Calculated properties

With r²SCAN, we obtain for K3Zn2F7 [I4/mmm] an effective mass of electrons of 0.52 m_e.
Calculations on Rb2LiGaCl6 [P-3m1] with r2SCAN+rVV10 yield an effective mass of electrons of 0.77 m_e.
Calculations on Rb2SiCl6 [Fm-3m] with r2SCAN+rVV10 yield an effective mass of electrons of 0.57 m_e.
Calculations on lead actinium copper sulfide (PbAcCuS3) [P2_1/m] with r2SCAN+rVV10 yield an effective mass of electrons of 0.95 m_e.
With r²SCAN, we obtain for the Mg-Ti-Ir-In compound MgTiIrIn [F-43m] an effective mass of electrons of 2.40 m_e.
With r2SCAN+rVV10, we obtain for N2S3O [Cc] an effective mass of electrons of 12.00 m_e.
With r²SCAN, we obtain for RhPSe [P2_1/c] an effective mass of electrons of 0.57 m_e.
With r2SCAN+rVV10, we obtain for cesium mercury bromide (CsHgBr) [Fmmm] an effective mass of electrons of 0.45 m_e.
With r2SCAN+U, we obtain for ZnMnF4 [Cc] an effective mass of electrons of 0.49 m_e.
Calculations on In2Ga3P3S3 [Pmm2] with r²SCAN yield an effective mass of electrons of 0.19 m_e.
With r²SCAN, we obtain for actinium bismuth protactinium oxide (AcBiPa2O8) [Pmmm] an effective mass of electrons of 1.50 m_e.
With r2SCAN+U, we obtain for yttrium nickel fluoride (YNiF6) [P-1] an effective mass of electrons of 4.30 m_e.
With r2SCAN+rVV10, we obtain for C24H30N4NiO2 [P-1] an effective mass of electrons of 44.00 m_e.
With r2SCAN+U+rVV10, we obtain for calcium manganese chloride (CaMn3Cl8) [R-3m] an effective mass of electrons of 2.40 m_e.
With r²SCAN, we obtain for LuWO4Cl [C2/m] an effective mass of electrons of 1.40 m_e.
Calculations on C14N4Cl4F6 [P-1] with r2SCAN+rVV10 yield an effective mass of electrons of 4.90 m_e.